DFT results

an estimate of Eu²⁺'s light (r2SCAN+U ΔSCF and a learned potential's force constants, scaled to measurement) gives melilite-type strontium magnesium disilicate an estimated Eem(Eu²⁺, 5d → 4f) of 2.50 eV.